Simulation summary

Calculations on MnNi2 (Fd-3m, no. 227) with HSEsol (remark: not the ground state) yield a calculated Eg of 0.00 eV.